First-principles data

SCAN gives MoPt3Cu2 [P4/mmm] a near-Fermi-level density of states (DOS, window half-width ≈ 0.2 eV) of 0.545 states/eV per atom.

TPSS gives Sr2Ti2Sb2OF2 [I4/mmm] (-1% biaxial strain in the (001) plane) a near-Fermi-level density of states (DOS, window half-width ≈ 0.2 eV) of 0.405 states/eV per atom.

GGA-PBEsol predicts that Ti3Ir2PdGaAl2 [#38] has a near-Fermi-level density of states (DOS, window half-width ≈ 0.2 eV) of 0.426 states/eV per atom.

HSE06 predicts that Fe6AlGe [P-6m2] (spins ferromagnetic) has a near-Fermi-level density of states (DOS, window half-width ≈ 0.2 eV) of 0.299 states/eV per atom, an electron spin polarization in an energy window around E_F of -30.26 % and a maximum site-projected spin moment of 2.846 μB.

GGA-PBEsol gives ordered MnSe0.5Te0.5 [#59] (remark: not the ground state) a near-Fermi-level density of states (DOS, window half-width ≈ 0.2 eV) of 0.655 states/eV per atom, an electron spin polarization in an energy window around E_F of -28.48 % and a maximum site-projected spin moment of 3.981 μB.

vdW-DF-cx predicts that CrIr3Ru2 [#38] has a near-Fermi-level density of states (DOS, window half-width ≈ 0.2 eV) of 0.769 states/eV per atom.

GGA-PBEsol gives BaIrGa2 [Cmcm] (remark: doubtful) a near-Fermi-level density of states (DOS, window half-width ≈ 0.2 eV) of 0.511 states/eV per atom.

GGA-PBEsol predicts that cubic BaFeO3 [#221] has a near-Fermi-level density of states (DOS, window half-width ≈ 0.2 eV) of 0.231 states/eV per atom, an electron spin polarization in an energy window around E_F of -21.38 % and a maximum site-projected spin moment of 2.835 μB.

LDA predicts that HfTa2Te6 [#12] has a near-Fermi-level density of states (DOS, window half-width ≈ 0.2 eV) of 0.595 states/eV per atom.

N12 predicts that Nb3VCo2Si4 [#5] has a near-Fermi-level density of states (DOS, window half-width ≈ 0.2 eV) of 0.699 states/eV per atom.

WC gives D022 NbNi3 a near-Fermi-level density of states (DOS, window half-width ≈ 0.2 eV) of 0.414 states/eV per atom and a ⟨v_F⟩ of 4.055 10⁵ m/s.

optB88-vdW predicts that Ti2Fe3Al [P4/mmm] (+3% uniaxial strain along [001]) has a near-Fermi-level density of states (DOS, window half-width ≈ 0.2 eV) of 0.905 states/eV per atom.

LDA gives Ir2Te [#194] (in the unit cell of Pt2Te) a near-Fermi-level density of states (DOS, window half-width ≈ 0.2 eV) of 1.359 states/eV per atom.

GGA-PBEsol gives Y2NiZn [#11] (under uniaxial strain of +1.6% in the [001] direction) a near-Fermi-level density of states (DOS, window half-width ≈ 0.2 eV) of 0.866 states/eV per atom, a total energy per atom referenced to zero strain of 0.383 meV per atom and an axial stress under uniaxial loading (tensile positive) of 0.396 GPa.

r2SCAN+rVV10 predicts that SnSiTe3 [#162] (-0.75% isotropic strain within the (0001) plane) has a near-Fermi-level density of states (DOS, window half-width ≈ 0.2 eV) of 0.368 states/eV per atom, a total energy per atom referenced to zero strain of 0.814 meV per atom and an average in-plane stress (tensile positive) of -0.574 GPa.

HSE06 gives Pd8TeS [P-4] (+4.5% shear strain between [110] and [001]) a near-Fermi-level density of states (DOS, window half-width ≈ 0.2 eV) of 0.341 states/eV per atom, a total energy per atom referenced to zero strain of 3.904 meV per atom and a τ of 1.682 GPa.

LDA predicts that TiPd5Si [#123] has a near-Fermi-level density of states (DOS, window half-width ≈ 0.2 eV) of 0.468 states/eV per atom.

MS2 gives Ti3Pd5 [P4/mmm] a near-Fermi-level density of states (DOS, window half-width ≈ 0.2 eV) of 0.606 states/eV per atom.

HSE06 gives Ba2AlP2 [Cmc21] (on the lattice of Ba2InP2) (remark: doubtful) a near-Fermi-level density of states (DOS, window half-width ≈ 0.2 eV) of 0.236 states/eV per atom.

optB86b-vdW gives UFe2P2 [P4/nmm] (+1% biaxial strain in the (001) plane) a near-Fermi-level density of states (DOS, window half-width ≈ 0.2 eV) of 1.009 states/eV per atom, an electron spin polarization in an energy window around E_F of 46.14 % and a maximum site-projected spin moment of 0.426 μB.

r²SCAN predicts that Y3PdNiCuSi3 [P-6] (-1.2% biaxial strain in the (0001) plane) has a near-Fermi-level density of states (DOS, window half-width ≈ 0.2 eV) of 0.296 states/eV per atom, a total energy per atom referenced to zero strain of 2.330 meV per atom and an average in-plane stress (tensile positive) of -1.863 GPa.

GGA-PBEsol gives C11b Zr2Cu a near-Fermi-level density of states (DOS, window half-width ≈ 0.2 eV) of 0.609 states/eV per atom and a ⟨v_F⟩ of 4.062 10⁵ m/s.

vdW-DF-cx gives ZrTi5Ga2O2 [Amm2] a near-Fermi-level density of states (DOS, window half-width ≈ 0.2 eV) of 0.636 states/eV per atom.

BEEF-vdW gives Co2InGe [#225] a near-Fermi-level density of states (DOS, window half-width ≈ 0.2 eV) of 0.445 states/eV per atom, a ⟨v_F⟩ of 4.669 10⁵ m/s, an electron spin polarization in an energy window around E_F of 7.20 %, an elastic tensor component C11 of 192.5 GPa, an elastic tensor component C12 of 99.55 GPa and an elastic tensor component C44 of 0.10 GPa.

revTPSS gives MgCoIrSn [F-43m] (-3% biaxial strain in the (110) plane) a near-Fermi-level density of states (DOS, window half-width ≈ 0.2 eV) of 0.374 states/eV per atom, a ⟨v_F⟩ of 5.125 10⁵ m/s, an electron spin polarization in an energy window around E_F of 45.55 % and a maximum site-projected spin moment of 0.522 μB.

r2SCAN+SOC gives TiScBr6 [#148] (remark: doubtful: the run may have ended in a false, metastable or unconverged electronic or spin state) a near-Fermi-level density of states (DOS, window half-width ≈ 0.2 eV) of 0.596 states/eV per atom.

r²SCAN gives MgIr2Ga2 [#127] (at a pressure of 3 GPa) a near-Fermi-level density of states (DOS, window half-width ≈ 0.2 eV) of 0.232 states/eV per atom.

r2SCAN+SOC gives TaCu2Al [#123] (remark: doubtful) a near-Fermi-level density of states (DOS, window half-width ≈ 0.2 eV) of 0.448 states/eV per atom.

LDA gives Heusler MnNi2Sb [Fm-3m] (-1% uniaxial strain along [001]) a near-Fermi-level density of states (DOS, window half-width ≈ 0.2 eV) of 0.551 states/eV per atom, a ⟨v_F⟩ of 4.425 10⁵ m/s, an electron spin polarization in an energy window around E_F of -12.09 % and a maximum site-projected spin moment of 3.772 μB.

LDA gives La2Ir3RhGe4 [P-4m2] (at 20 GPa) (remark: doubtful: the k-mesh, or the interpolation on it, may be too coarse) a near-Fermi-level density of states (DOS, window half-width ≈ 0.2 eV) of 0.539 states/eV per atom.

WC gives RhPd3 [#65] a near-Fermi-level density of states (DOS, window half-width ≈ 0.2 eV) of 1.833 states/eV per atom and a ⟨v_F⟩ of 2.706 10⁵ m/s.

LAK gives tetragonal SrCuO2 a near-Fermi-level density of states (DOS, window half-width ≈ 0.2 eV) of 0.183 states/eV per atom and a ⟨v_F⟩ of 6.664 10⁵ m/s.